Calculations on KAg2SbBr6 (R3) with r2SCAN+rVV10 yield a ΔE(VB1–VB2) of 0.00 eV.

With r2SCAN+rVV10, we obtain for Ge8Se7S (P-1) an elastic modulus c44 of 17.2 GPa, an elastic modulus c55 of 17.5 GPa, an elastic modulus c66 of 19.9 GPa, an elastic modulus c14 of -0.1 GPa, an elastic modulus c15 of -0.2 GPa and an elastic modulus c16 of 2.2 GPa.